amorphous SiO2 with 4.1 OH per nm², reaction Ru(tmm)(CO)3 → Ru(tmm)(CO)2* + CO (Ru(tmm)(CO)3 = tricarbonyl(trimethylenemethane)ruthenium) at a full inhibitor layer of (tert-butyl)(dimethylamino)dimethylsilane (bound by SiMe2(tBu)(NMe2) + H* → SiC6H15* + C2H7N; 2.1 per nm²), less one molecule per cell,, 1.45 nm² cell, gas at 10 Pa
functional: transition-state theory on ωB97M-V//r2SCAN+rVV10
remark: not checked against measurements; one patch of a glass that a learned potential made; the slab has a lower form; with estimated vibrations
log10 of the site-normalized net reaction rate in s⁻¹ at 150 °C, with competing channels neglected: -12.7
log10 of the site-normalized net reaction rate in s⁻¹ at 250 °C, with competing channels neglected: -10.6
log10 of the site-normalized net reaction rate in s⁻¹ at 350 °C, with competing channels neglected: -9.2

a-Si₃N₄ surface bearing 4.3 NH₂ groups and 4.3 NH groups per nm², reaction Ru(tmm)(CO)3 → Ru(tmm)(CO)2* + CO (Ru(tmm)(CO)3 = tricarbonyl(trimethylenemethane)ruthenium) at a full inhibitor layer of trichloro(propyl)silane (bound by Si(nPr)Cl3 + H* → SiC3H7Cl2* + HCl; 2.6 per nm²), less one molecule per cell,, lateral cell area 1.16 nm², under 10 Pa of gas
functional: transition-state theory on HSE06-D3(BJ)//r2SCAN+rVV10
remark: not checked against measurements; an unconfirmed saddle; its edge-sharing tetrahedra may be unusually reactive; one patch of a glass that a learned potential made; the slab has a lower form; with estimated vibrations
log10 of the site-normalized net reaction rate in s⁻¹ at 150 °C, with competing channels neglected: -18.4
log10 of the site-normalized net reaction rate in s⁻¹ at 250 °C, with competing channels neglected: -15.0
log10 of the site-normalized net reaction rate in s⁻¹ at 350 °C, with competing channels neglected: -12.6